DFT results

crystal, system, functional, remark, stable charge across the gap of Al0.25Ga0.75N [e]
an O vacancy with added Cl near the interface of Al2O3 on Al0.25Ga0.75N(0001), "0.8 Å into the amorphous Al2O3 from interface 1, the Ga face, (0001), of Al0.25Ga0.75N against Al2O3", r2SCAN meta-GGA, one site in one model; shallow levels aren't counted, 1